{"formula": "zinc-blende indium phosphide", "sg": "F-43m", "case": "substitutional S impurity at the P site (SP), charge +1, atom: P with 4 In at 2.54 to 2.58 Å, 4.2 Å from the defect", "xc": "r2SCAN ΔSCF", "remark": "such values missed their lab check, which had only other elements; one k-point can split like atoms by about 0.3 eV", "P 2p BE shift vs. pristine crystal [eV]": 0.29, "initial-state component of the phosphorus 2p XPS chemical shift, referenced to the defect-free host [eV]": 0.29, "final-state term of the P 2p CLS (referenced to the defect-free bulk) [eV]": 0.00}